Calculations on LuInCl₂Br₄ in C2, monoclinic (lattice parameters set to YLuCl₂Br₄ values) with HSE06+D3 yield a computed E_g (direct) of 4.011 eV.

With GGA-PBEsol, we obtain for Ag3CuS2 in I41/a (+1.6% biaxial strain in the (001) plane) (remark: doubtful: the result may have an error that comes from the set-up or the analysis) a CBM effective mass of 0.45 mₑ.

With MACE-MPA-0 (machine-learned potential), we obtain for Sc₃CoIn₂ in P4/mmm, tetragonal a bulk modulus K of 75 GPa.

Calculations on MoZn in I4/mmm, tetragonal (under biaxial strain of +1% in the (100) plane) with HSE yield a V/N of 15 Å³/atom.

With EAM (force field), we obtain for AuAg3 in Pmm2 a VRH shear modulus G of 33.35 GPa, a Hill-averaged Young's modulus of 90.83 GPa, a Poisson's ratio (Voigt–Reuss–Hill average) of 0.362, an aggregate compressional wave velocity V_P of 3.478 km s⁻¹, a polycrystalline shear wave velocity of 1.618 km s⁻¹ and a Debye temperature Θ_D from the average sound velocity of 211.1 K.

Calculations on CsCrS2O8 in P-3 with DD-r²SCANH yield a maximum local spin moment of 2.882 Bohr magnetons.

Calculations on LuCu₆N₈ in Fm3̄m, cubic with r²SCAN yield a magnetization M of 0.2 μB per atom.

Calculations on In4GaScN6 in Pmm2 with HSE yield a computed E_g (direct) of 1.486 eV.

Calculations on Sb₄TeSe₃Cl₄ in P3m1, trigonal with TASK yield a CBM effective mass of 0.32 mₑ.

With GGA-PBEsol, we obtain for Na₂ZrSeO₆ in R3̄, rhombohedral (lattice parameters set to Na₂ZrTeO₆ values) (remark: doubtful) a VRH shear modulus G of 81.15 GPa, a Hill-averaged Young's modulus of 192.7 GPa, an elastic constant C44 of 84.67 GPa, a Poisson's ratio (Voigt–Reuss–Hill average) of 0.187, an aggregate compressional wave velocity V_P of 7.008 km s⁻¹ and a polycrystalline shear wave velocity of 4.348 km s⁻¹.

Calculations on PbCdSeTe in P3m1, trigonal with r²SCAN yield a V/N of 37 Å³/atom.

Calculations on Sr₃NiBi₂O₉ in P3̄m1, trigonal with SevenNet-0 (machine-learned potential) yield a wavenumber of the lowest-lying optical phonon at the Brillouin zone centre (negative if imaginary) of -154.1 1/cm.